Calculations on the (10-11) face of Ba<sub>4</sub>RhO<sub>6</sub> (R-3c, No. 167) (terminated by a half layer of Rh over 2 O) with r2SCAN yield a mean of the two principal surface stresses (tension positive) of -0.5 N/m.
Calculations on the (100) face of Cu3Au-type VPt<sub>3</sub> (terminated by a half layer of Pt over VPt) with r2SCAN yield a mean of the two principal surface stresses (tension positive) of 2.7 N/m.
Calculations on the (010) face of Sc<sub>6</sub>As<sub>2</sub>S (C2/m, No. 12) (terminated by Sc<sub>6</sub>As<sub>2</sub>S over Sc<sub>6</sub>As<sub>2</sub>S) with r2SCAN yield a mean of the two principal surface stresses (tension positive) of 1.3 N/m.
With r2SCAN, we obtain for the (10-10) face of Tl<sub>4</sub>V<sub>2</sub>O<sub>7</sub> (P-3m1, No. 164) (terminated by 2 Tl over O) a mean of the two principal surface stresses (tension positive) of 0.5 N/m.
Calculations on the (110) face of antiperovskite Mn<sub>3</sub>PdN (terminated by a half layer of Mn over MnPdN) with r2SCAN yield a mean of the two principal surface stresses (tension positive) of 0.9 N/m.
With r2SCAN, we obtain for the (110) face of BaGe<sub>2</sub>F<sub>6</sub> (C2/c, No. 15) (terminated by a half layer of F over GeF) a mean of the two principal surface stresses (tension positive) of 0.6 N/m.
With r2SCAN, we obtain for the (110) face of Ca<sub>4</sub>Ir (I4<sub>1</sub>/amd, No. 141) (terminated by 2 Ca over Ir) a mean of the two principal surface stresses (tension positive) of 0.3 N/m.
Calculations on the (110) face of HfNiIrAl (F-43m, No. 216) (terminated by HfNiIrAl over HfNiIrAl) with r2SCAN yield a mean of the two principal surface stresses (tension positive) of 4.0 N/m.
With r2SCAN+rVV10, we obtain for the (01-12) surface of SrSn2As2 (R-3m) (ending in Sn over As) a mean of the two principal surface stresses (tension positive) of 0.7 N/m.
Calculations on the (11-20) face of Zn<sub>5</sub>Se<sub>4</sub>S (R3m, No. 160) (terminated by Zn<sub>5</sub>Se<sub>4</sub>S over Zn<sub>5</sub>Se<sub>4</sub>S) with r2SCAN yield a mean of the two principal surface stresses (tension positive) of 0.3 N/m.
With r2SCAN, we obtain for the (11-20) face of Sr<sub>3</sub>MgIrO<sub>6</sub> (R-3c, No. 167) (terminated by 2 Sr over 2 O) a mean of the two principal surface stresses (tension positive) of 1.2 N/m.
Calculations on the (01-12) face of Ni<sub>3</sub>Pd<sub>2</sub> (R-3m, No. 166) (terminated by a half layer of Ni over Ni and Pd) with r2SCAN yield a mean of the two principal surface stresses (tension positive) of 1.8 N/m.
Calculations on the (100) face of cubic ReO<sub>3</sub> (terminated by a half layer of O over ReO<sub>2</sub>) with r2SCAN yield a mean of the two principal surface stresses (tension positive) of 2.9 N/m.
Calculations on the (110) face of ZrCu<sub>4</sub>Ag (F-43m, No. 216) (terminated by a half layer of Cu over ZrCu<sub>2</sub>Ag) with r2SCAN yield a mean of the two principal surface stresses (tension positive) of 1.8 N/m.
With r2SCAN, we obtain for the (101) face of Ti<sub>4</sub>NbC<sub>4</sub> (I4/m, No. 87) (terminated by Ti over C and Ti) a mean of the two principal surface stresses (tension positive) of 0.8 N/m.
Calculations on the (10-14) face of LiTbSe<sub>2</sub> (R-3m, No. 166) (terminated by LiTbSe<sub>2</sub> over LiTbSe<sub>2</sub>) with r2SCAN (remark: 4f levels left out) yield a mean of the two principal surface stresses (tension positive) of 0.7 N/m.
Calculations on the (001) face of SrSn<sub>2</sub>Se<sub>3</sub> (Immm, No. 71) (terminated by a half layer of SrSe over SnSe) with r2SCAN+rVV10 yield a mean of the two principal surface stresses (tension positive) of 0.6 N/m.
With r2SCAN, we obtain for the (001) face of Sc<sub>2</sub>SbSe (Pnma, No. 62) (terminated by Sc over Sb) a mean of the two principal surface stresses (tension positive) of -0.8 N/m.
Calculations on the (10-10) surface of Sr2Mg17 (P63/mmc) (ending in half a plane of Sr2Mg2 over 2 Mg) with r2SCAN yield a mean of the two principal surface stresses (tension positive) of 0.4 N/m.
Calculations on the (110) face of BaSr<sub>2</sub>Ca (Fm-3m, No. 225) (terminated by BaSr<sub>2</sub>Ca over BaSr<sub>2</sub>Ca) with r2SCAN yield a mean of the two principal surface stresses (tension positive) of -0.1 N/m.
With r2SCAN, we obtain for the (10-10) face of CaAuSb (P6<sub>3</sub>mc, No. 186) (terminated by AuSb over 2 Ca) a mean of the two principal surface stresses (tension positive) of 0.1 N/m.
With r2SCAN+rVV10, we obtain for the (210) face of galena (PbS) (terminated by PbS over PbS) a mean of the two principal surface stresses (tension positive) of 0.1 N/m.
With r2SCAN, we obtain for the (10-10) face of dhcp La (terminated by La over 2 La) a mean of the two principal surface stresses (tension positive) of 0.6 N/m.
With r2SCAN, we obtain for the (10-10) face of BaGaGe (P6<sub>3</sub>/mmc, No. 194) (terminated by a half layer of Ba over GaGe) a mean of the two principal surface stresses (tension positive) of 0.6 N/m.
With r2SCAN+rVV10, we obtain for the (001) face of Y<sub>6</sub>Se<sub>5</sub> (C2/m, No. 12) (terminated by a half layer of Se over 3 Y) a mean of the two principal surface stresses (tension positive) of 1.4 N/m.
With r2SCAN, we obtain for the (010) face of CaNiGe<sub>2</sub> (Cmcm, No. 63) (terminated by Ge over Ca) a mean of the two principal surface stresses (tension positive) of -1.9 N/m.
Calculations on the (10-10) face of Zr<sub>10</sub>Si<sub>7</sub> (P-31m, No. 162) (terminated by 2 Si over 2 Zr) with r2SCAN yield a mean of the two principal surface stresses (tension positive) of 2.8 N/m.
Calculations on the (100) face of Mg<sub>2</sub>CoRh<sub>5</sub>B<sub>2</sub> (P4/mbm, No. 127) (terminated by Rh over Mg) with r2SCAN yield a mean of the two principal surface stresses (tension positive) of 1.9 N/m.
With r2SCAN, we obtain for the (100) face of SrSc<sub>2</sub>O<sub>4</sub> (Cmcm, No. 63) (terminated by SrSc<sub>2</sub>O<sub>4</sub> over SrSc<sub>2</sub>O<sub>4</sub>) a mean of the two principal surface stresses (tension positive) of 0.4 N/m.
With r2SCAN, we obtain for the (110) surface of Y3Ga5 (Pnma) (ending in half a plane of Ga over Y, Y, YGa, Ga, Ga, 2 Ga, Ga, Ga, YGa, Y, Y, 2 Ga and Y) a mean of the two principal surface stresses (tension positive) of 1.5 N/m.
Calculations on the (100) face of La<sub>2</sub>Mg<sub>4</sub>CoCu (Amm2, No. 38) (terminated by a half layer of LaCo over Mg) with r2SCAN yield a mean of the two principal surface stresses (tension positive) of 0.9 N/m.
Calculations on the (10-11) face of Y<sub>5</sub>Sn<sub>3</sub> (P6<sub>3</sub>/mcm, No. 193) (terminated by Y over Sn) with r2SCAN yield a mean of the two principal surface stresses (tension positive) of 0.7 N/m.